Simulation summary

[r²SCAN] monoclinic Sc₄Nb₂N₃S₃ [C2/c]: electrons per atom (filled shells, S 3p) = 4.7, band centre from the Fermi level (filled shells, S 3p) = -5.22 eV
[r2SCAN+U] CaFeO(AsO4) [P212121]: nearest neighbours (As–O) = 1.68 Å, nearest neighbours (Fe–O) = 1.87 Å, nearest neighbours (Ca–O) = 2.27 Å
[r²SCAN] monoclinic MnPd₈Al₂ [C2/m] (remark: metallic, and in good metals electrons carry most of the heat): bulk over shear modulus = 3.41, longitudinal sound speed = 4.82 km/s, transverse sound speed = 2.22 km/s, mean sound speed = 2.50 km/s, Debye temperature = 304 K, minimum lattice thermal conductivity = 0.86 W/(m K)
[r²SCAN] SrMg4Cu [Pmma]: resistivity times mean free path along worst axis = 28.7 ×10⁻¹⁶ Ω m²
[r2SCAN+rVV10] rhombohedral CsHoIn₂Br₆ [R3]: energy of formation = -1.52 eV per atom
[r2SCAN+rVV10] monoclinic La₆As₃Te₂Se [C2/m]: band centre from the Fermi level (filled shells, As 4p) = -2.61 eV, electrons per atom (filled shells, Te 5s) = 1.6, band centre from the Fermi level (filled shells, Te 5s) = -12.00 eV, electrons per atom (filled shells, Te 5p) = 4.4, band centre from the Fermi level (filled shells, Te 5p) = -3.73 eV, electrons per atom (filled shells, Se 4p) = 4.6
[r²SCAN] trigonal ZnVAsO₆ [P3̄1c]: hole mass (in the ab plane) = 3.9 m_e, hole mass (along c) = 1.2 m_e
[r2SCAN+rVV10] C6H14N8NiO2 [P21/c]: energy of formation = -0.13 eV per atom
[r²SCAN] orthorhombic YbNiIn₂ [Cmcm]: interband ε2 (0.5 eV) = 97, interband ε2 (0.75 eV) = 37, interband ε2 (1 eV) = 27, interband ε2 (1.25 eV) = 26, interband ε2 (1.5 eV) = 19, interband ε2 (2 eV) = 18
[r²SCAN] trigonal La₂Bi₄O₉ [P3̄c1]: distance to the next valence band = 0.00 eV
[r²SCAN] rhombohedral VCrAlC [R3m]: electrons per atom (filled shells, V 3d) = 3.9, band centre from the Fermi level (filled shells, V 3d) = -2.57 eV, electrons per atom (filled shells, Cr 3d) = 5.1, band centre from the Fermi level (filled shells, Cr 3d) = -2.60 eV, electrons per atom (filled shells, Al 3p) = 2.3, band centre from the Fermi level (filled shells, Al 3p) = -3.60 eV
[r²SCAN] hexagonal WNiP₂ [P6₃/mmc]: unscreened plasma energy of free electrons = 3.49 eV, least unscreened plasma energy over polarisations = 3.41 eV, lowest plasmon = 22.41 eV, sunlight absorbed by an opaque piece = 50 %, daylight through a 10 nm film = 25 %, width of hyperbolic range = 0.00 eV